DFT results

Task: estimate the r2SCAN and r2SCAN+rVV10 result for KZnAs in P63/mmc.
Answer: highest LO frequency of the IR-active modes 272 cm^-1

Q: What does DFT (r2SCAN) give for Ga2GeS in I-42d?
A: The highest LO frequency of the IR-active modes is 313 cm^-1.